crystal, functional, energy from the start [eV]
"Si: silicon with 3 O and 1 H added, in charge state +1, structure d46019", PBEsol, -0.90
"HfO2: polar orthorhombic HfO2 with 1 N, 1 Y and 1 H added, and 1 Hf and 1 O removed, in charge state −1, structure 5e8406", r²SCAN, -1.16